Simulation summary

We ran DFT (PBE) on HfVTi₂O₈ (Pmm2, orthorhombic) (remark: doubtful: it includes the strain energy of another functional's geometry) and found that its heat of formation is -2.85 eV/atom.

When cubic KPbCl₃ is calculated with PET-OMAD-S (machine-learned potential), the heat of formation is -1.43 eV/atom.

When Sn5S3Se7 (Cm) is calculated with rev-vdW-DF2, the heat of formation is -0.35 eV/atom.

When SnZrO₃ (Pm3̄m, cubic) (starting symmetry: Pmmm) is calculated with DFT (PBEsol), the heat of formation is -2.39 eV/atom.

When Bi₄As (I4/mmm, tetragonal) is calculated with MACE-MPA-0 (machine-learned potential) (remark: doubtful: it relaxed to a cell whose proportions differ from the given one's by over 8%), the heat of formation is 0.15 eV/atom.

When LaSi₂TaO₈ (I4̄m2, tetragonal) is calculated with DFT (PBEsol), the heat of formation is -2.95 eV/atom.

When LaPbAlTiO₆ (P4₂/mmc, tetragonal) is calculated with MACE-MPA-0 (machine-learned potential), the heat of formation is -2.91 eV/atom.

We ran DFT (PBE) on Sn2SeTe (R-3m) and found that its heat of formation is -0.35 eV/atom.

When RbLiTa₂O₆ (Pmm2, orthorhombic) is calculated with DFT (PBE), the heat of formation is -2.62 eV/atom.

We ran DFT (LDA) on PdPtSbAs (P3m1) (remark: doubtful: it includes the strain energy of another functional's geometry) and found that its heat of formation is -0.34 eV/atom.

We ran MACE-MPA-0 (machine-learned potential) on Na2TaNbO6 (C2) and found that its heat of formation is -2.65 eV/atom.

When ordered Nb₀.₅Ta₀.₅N (P6̄m2, hexagonal) is calculated with DFT (LDA), the heat of formation is -1.53 eV/atom.